Calculated properties

Task: estimate the AM05 result for MgScPtRh [F-43m] (remark: doubtful: it includes the strain energy of another functional's geometry).
Answer: formation energy per atom -0.91 eV per atom

Q: What does r2SCAN+SOC give for MgZr4Cu [P4/mmm]?
A: The density of states within about 0.4 eV of the Fermi energy is 0.779 states/eV per atom.

Q: What does PBEsol give for LiRh2Al [Fm-3m]?
A: The formation energy per atom is -0.62 eV per atom.

Q: What does rVV10 give for NbOFBr2 [C2]?
A: The effective mass of electrons is 4.82 m0.